Computed values

compound, space group, method, remark, ΔH_f [eV atom⁻¹]
orthorhombic MgTa3N, Cmcm, SOGGA11, doubtful: it includes the strain energy of another functional's geometry, -0.43